First-principles data

Ag₂ZnSnSTe₃ (No. 8) by optB88-vdW → cell volume per atom 31.0 Å³/atom
Li6PO5Br (F-43m) by DFT-r2SCAN (remark: without LO-TO splitting) → highest optical phonon frequency at Γ 1032 cm-1
Hg3As2I2 (C2/m), at 2 GPa by rVV10 → cell volume per atom 30.5 Å³/atom
Ta2Hf2Ru (I4/mmm) by DFT-r2SCAN → D(E) averaged from about 0.2 eV below to about 0.2 eV above E_F 1.084 states/eV per atom, G_H 57.85 GPa, Young's modulus (Voigt–Reuss–Hill average) 153.7 GPa, elastic modulus C11 296.5 GPa, elastic modulus C12 87.59 GPa, elastic modulus C13 138.1 GPa
NbAl₂ (No. 65) by DFT-r2SCAN → D_calc 5.049 g/cc, mean nearest-neighbour (NN) spacing 2.701 Å, a-axis length 3.938 Å, b-axis lattice constant 12.49 Å, unit cell dimension c 3.927 Å, average of the 12 shortest interatomic distances from the Nb site 2.859 Å
Ta₂WB₆ (No. 166) by LDA (VWN) (remark: doubtful: it includes the strain energy of another functional's geometry) → mixing enthalpy with respect to P6/mmm TaB₂ and P6/mmm WB₂ 7.936 meV/atom
ordered Zr₀.₅Ti₁.₅OS (No. 156), lattice fixed to that of ZrTi₃C₂S₂ by DFT-PBEsol → D(E) averaged from about 0.2 eV below to about 0.2 eV above E_F 0.680 states/eV per atom
SrLa₂S₂H₄ (No. 139), lattice fixed to that of SrAc₂S₂H₄ by DFT-r2SCAN (remark: without LO-TO splitting) → highest optical phonon frequency at Γ 981 cm-1